DFT results

With r²SCAN, we obtain for YZrGa₆ (P4/mmm) a number of 4p electrons per gallium atom in filled states of 1.9 and a mean energy of the filled gallium 4p states measured from the Fermi level of -3.74 eV.
With r²SCAN, we obtain for ZrPt₉In₂ (P4/mmm) a number of 5p electrons per indium atom in filled states of 2.1 and a mean energy of the filled indium 5p states measured from the Fermi level of -4.72 eV.
Calculations on MnAgAuZn (F4̄3m) with r²SCAN yield a number of 3d electrons per manganese atom in filled states of 5.5, a mean energy of the filled manganese 3d states measured from the Fermi level of -3.50 eV, a number of 4d electrons per silver atom in filled states of 9.8, a mean energy of the filled silver 4d states measured from the Fermi level of -5.39 eV, a number of 5d electrons per gold atom in filled states of 9.7 and a mean energy of the filled gold 5d states measured from the Fermi level of -5.18 eV.
With r2SCAN+rVV10, we obtain for Tl₃SnBr₆ (R3̄) a number of 6s electrons per thallium atom in filled states of 1.9, a Tl 6s-band center vs. VBM (occupied states) of -4.56 eV, a number of 6p electrons per thallium atom in filled states of 0.8, a number of 5s electrons per tin atom in filled states of 1.6, a Sn 5s-band center vs. VBM (occupied states) of -6.41 eV and a number of 5p electrons per tin atom in filled states of 1.7.
With r²SCAN, we obtain for Hf₂Ti₃In₃ (Immm) a number of 5p electrons per indium atom in filled states of 2.5 and a mean energy of the filled indium 5p states measured from the Fermi level of -2.91 eV.
With r²SCAN, we obtain for Y3In4Ge (I4/mcm) a number of 4d electrons per yttrium atom in filled states of 2.2, a mean energy of the filled yttrium 4d states measured from the Fermi level of -1.91 eV, a number of 5s electrons per indium atom in filled states of 1.1, a mean energy of the filled indium 5s states measured from the Fermi level of -5.65 eV, a number of 5p electrons per indium atom in filled states of 2.1 and a mean energy of the filled indium 5p states measured from the Fermi level of -2.59 eV.
With r2SCAN+rVV10, we obtain for AuSnGeAs (R3m) a number of 4s electrons per germanium atom in filled states of 1.5, a mean energy of the filled germanium 4s states measured from the Fermi level of -9.27 eV, a number of 4p electrons per germanium atom in filled states of 2.5, a mean energy of the filled germanium 4p states measured from the Fermi level of -4.39 eV, a number of 4s electrons per arsenic atom in filled states of 1.6 and a mean energy of the filled arsenic 4s states measured from the Fermi level of -11.97 eV.
Calculations on CaYAuTe₃ (Pnma) with r2SCAN+rVV10 yield a number of 4d electrons per yttrium atom in filled states of 1.9, a number of 5d electrons per gold atom in filled states of 9.8, an Au 5d-band center vs. VBM (occupied states) of -4.35 eV, a number of 5s electrons per tellurium atom in filled states of 1.8, a Te 5s-band center vs. VBM (occupied states) of -11.22 eV and a number of 5p electrons per tellurium atom in filled states of 4.8.
Calculations on LaCePd₆ (P4/mmm) with r²SCAN yield a number of 5d electrons per lanthanum atom in filled states of 2.2, a mean energy of the filled lanthanum 5d states measured from the Fermi level of -3.09 eV, a number of 4f electrons per lanthanum atom in filled states of 0.2, a mean energy of the filled lanthanum 4f states measured from the Fermi level of -2.68 eV, a number of 5d electrons per cerium atom in filled states of 2.4 and a mean energy of the filled cerium 5d states measured from the Fermi level of -3.27 eV.
Calculations on NaGaCl₃ (P2₁/c) with r2SCAN+rVV10 yield a number of 4s electrons per gallium atom in filled states of 1.0, a Ga 4s-band center vs. VBM (occupied states) of -6.22 eV, a number of 4p electrons per gallium atom in filled states of 1.6, a number of 3p electrons per chlorine atom in filled states of 5.5 and a Cl 3p-band center vs. VBM (occupied states) of -2.20 eV.
With r²SCAN, we obtain for TmFe₄Si₂ (Pnnm) a number of 5d electrons per thulium atom in filled states of 2.5, a mean energy of the filled thulium 5d states measured from the Fermi level of -2.84 eV, a number of 3d electrons per iron atom in filled states of 6.8, a mean energy of the filled iron 3d states measured from the Fermi level of -2.47 eV, a number of 3p electrons per silicon atom in filled states of 3.2 and a mean energy of the filled silicon 3p states measured from the Fermi level of -3.66 eV.
Calculations on Rb₃Ce₂MgS₆ (C2/m) with r2SCAN+rVV10 yield a number of 4p electrons per rubidium atom in filled states of 6.0, a mean energy of the filled rubidium 4p states measured from the Fermi level of -11.25 eV, a number of 5d electrons per cerium atom in filled states of 2.0, a number of 4f electrons per cerium atom in filled states of 1.1, a mean energy of the filled cerium 4f states measured from the Fermi level of -0.91 eV and a number of 3p electrons per sulfur atom in filled states of 4.9.
With r²SCAN, we obtain for La₂Ni₃Cu (Fmmm) a number of 3d electrons per copper atom in filled states of 9.7 and a mean energy of the filled copper 3d states measured from the Fermi level of -3.31 eV.
Calculations on Cs₃CrF₇ (Pbam) with r2SCAN+U yield a number of 5p electrons per cesium atom in filled states of 6.0, a Cs 5p-band center vs. VBM (occupied states) of -5.62 eV, a number of 3d electrons per chromium atom in filled states of 3.7, a Cr 3d-band center vs. VBM (occupied states) of -3.45 eV, a number of 2p electrons per fluorine atom in filled states of 5.6 and a F 2p-band center vs. VBM (occupied states) of -2.77 eV.
With r²SCAN, we obtain for Gd₂Ni₃Si₅ (Ibam) a number of 5d electrons per gadolinium atom in filled states of 2.5, a mean energy of the filled gadolinium 5d states measured from the Fermi level of -3.33 eV, a number of 4f electrons per gadolinium atom in filled states of 7.1, a mean energy of the filled gadolinium 4f states measured from the Fermi level of -5.09 eV, a number of 3d electrons per nickel atom in filled states of 8.9 and a mean energy of the filled nickel 3d states measured from the Fermi level of -2.76 eV.
Calculations on ordered Mg₀.₈Zn₀.₂ (I4/m) with r²SCAN yield a number of 3d electrons per zinc atom in filled states of 10 and a mean energy of the filled zinc 3d states measured from the Fermi level of -7.66 eV.
Calculations on HoMn₆Sn₆ (P6/mmm) with r²SCAN yield a number of 5p electrons per tin atom in filled states of 3.0 and a mean energy of the filled tin 5p states measured from the Fermi level of -3.26 eV.
Calculations on Cs2TlVOF5 (I4mm) with r2SCAN+U yield a number of 5p electrons per cesium atom in filled states of 5.9, a Cs 5p-band center vs. VBM (occupied states) of -7.53 eV, a number of 6s electrons per thallium atom in filled states of 1.8, a Tl 6s-band center vs. VBM (occupied states) of -3.36 eV, a number of 6p electrons per thallium atom in filled states of 0.5 and a Tl 6p-band center vs. VBM (occupied states) of -5.21 eV.
Calculations on CsUO2(SeO3)Cl (P21/c) with r²SCAN yield a number of 4p electrons per selenium atom in filled states of 2.1, a Se 4p-band center vs. VBM (occupied states) of -4.57 eV, a number of 3p electrons per chlorine atom in filled states of 5.5, a Cl 3p-band center vs. VBM (occupied states) of -0.80 eV, a number of 2p electrons per oxygen atom in filled states of 4.6 and an O 2p-band center vs. VBM (occupied states) of -2.38 eV.
With r²SCAN, we obtain for ScHf₂Zr₄ (R3̄m) a number of 3d electrons per scandium atom in filled states of 1.8, a mean energy of the filled scandium 3d states measured from the Fermi level of -0.97 eV, a number of 5d electrons per hafnium atom in filled states of 3.0, a mean energy of the filled hafnium 5d states measured from the Fermi level of -1.68 eV, a number of 4d electrons per zirconium atom in filled states of 3.1 and a mean energy of the filled zirconium 4d states measured from the Fermi level of -1.48 eV.
Calculations on La12Co2Ir5 (C2/m) with r²SCAN yield a number of 5d electrons per lanthanum atom in filled states of 2.2, a mean energy of the filled lanthanum 5d states measured from the Fermi level of -2.01 eV, a number of 4f electrons per lanthanum atom in filled states of 0.2, a mean energy of the filled lanthanum 4f states measured from the Fermi level of -1.94 eV, a number of 3d electrons per cobalt atom in filled states of 8.0 and a mean energy of the filled cobalt 3d states measured from the Fermi level of -1.60 eV.
With r²SCAN, we obtain for LaAuIn4 (Cmcm) a number of 5s electrons per indium atom in filled states of 1.2, a mean energy of the filled indium 5s states measured from the Fermi level of -5.61 eV, a number of 5p electrons per indium atom in filled states of 2.0 and a mean energy of the filled indium 5p states measured from the Fermi level of -3.31 eV.
With r2SCAN+rVV10, we obtain for BaSn₄Bi₂ (C2/m) a number of 5p electrons per barium atom in filled states of 6.0, a mean energy of the filled barium 5p states measured from the Fermi level of -13.94 eV, a number of 5s electrons per tin atom in filled states of 1.7, a mean energy of the filled tin 5s states measured from the Fermi level of -6.65 eV, a number of 5p electrons per tin atom in filled states of 2.4 and a mean energy of the filled tin 5p states measured from the Fermi level of -2.93 eV.
Calculations on K₂Zn₃AlF₁₂ (R3̄m) with r²SCAN yield a number of 2p electrons per fluorine atom in filled states of 5.7 and a mean energy of the filled fluorine 2p states measured from the Fermi level of -2.50 eV.
With r²SCAN, we obtain for RhPt₆Cu₅ (Immm) a number of 4d electrons per rhodium atom in filled states of 8.2, a mean energy of the filled rhodium 4d states measured from the Fermi level of -2.72 eV, a number of 5d electrons per platinum atom in filled states of 9.1, a mean energy of the filled platinum 5d states measured from the Fermi level of -3.28 eV, a number of 3d electrons per copper atom in filled states of 9.7 and a mean energy of the filled copper 3d states measured from the Fermi level of -2.47 eV.
With r2SCAN+rVV10, we obtain for C13H18N4S (P-1) a number of 3p electrons per sulfur atom in filled states of 4.4 and a S 3p-band center vs. VBM (occupied states) of -1.08 eV.
With r²SCAN, we obtain for BaRuGa2Al (P4/mmm) a number of 4p electrons per gallium atom in filled states of 2.1, a mean energy of the filled gallium 4p states measured from the Fermi level of -2.88 eV, a number of 3p electrons per aluminum atom in filled states of 2.0 and a mean energy of the filled aluminum 3p states measured from the Fermi level of -2.96 eV.
With r²SCAN, we obtain for La₂Mg₃Cu₂Al (Cm) a number of 5d electrons per lanthanum atom in filled states of 2.8, a mean energy of the filled lanthanum 5d states measured from the Fermi level of -1.86 eV, a number of 4f electrons per lanthanum atom in filled states of 0.2, a mean energy of the filled lanthanum 4f states measured from the Fermi level of -1.40 eV, a number of 3d electrons per copper atom in filled states of 9.7 and a mean energy of the filled copper 3d states measured from the Fermi level of -3.43 eV.
With r²SCAN, we obtain for HfCuGe2 (P4/nmm) a number of 5d electrons per hafnium atom in filled states of 3.3, a mean energy of the filled hafnium 5d states measured from the Fermi level of -2.60 eV, a number of 3d electrons per copper atom in filled states of 9.7, a mean energy of the filled copper 3d states measured from the Fermi level of -3.41 eV, a number of 4s electrons per germanium atom in filled states of 1.4 and a mean energy of the filled germanium 4s states measured from the Fermi level of -8.83 eV.
Calculations on Gd₂Pd₆Si (R3̄m) with r²SCAN yield a number of 5d electrons per gadolinium atom in filled states of 1.9, a mean energy of the filled gadolinium 5d states measured from the Fermi level of -3.24 eV, a number of 4f electrons per gadolinium atom in filled states of 7.1, a mean energy of the filled gadolinium 4f states measured from the Fermi level of -5.64 eV, a number of 4d electrons per palladium atom in filled states of 9.3 and a mean energy of the filled palladium 4d states measured from the Fermi level of -3.53 eV.
Calculations on C5H4BaN2O5 (P-1) with r2SCAN+rVV10 yield a number of 5p electrons per barium atom in filled states of 6.0, a Ba 5p-band center vs. VBM (occupied states) of -10.09 eV, a number of 2p electrons per carbon atom in filled states of 2.4, a C 2p-band center vs. VBM (occupied states) of -4.92 eV, a number of 2p electrons per oxygen atom in filled states of 4.8 and an O 2p-band center vs. VBM (occupied states) of -2.79 eV.
Calculations on MgFe₄Ge₆ (I4̄2m) with r²SCAN yield a number of 3d electrons per iron atom in filled states of 7.0, a mean energy of the filled iron 3d states measured from the Fermi level of -2.24 eV, a number of 4s electrons per germanium atom in filled states of 1.5, a mean energy of the filled germanium 4s states measured from the Fermi level of -8.73 eV, a number of 4p electrons per germanium atom in filled states of 2.8 and a mean energy of the filled germanium 4p states measured from the Fermi level of -3.70 eV.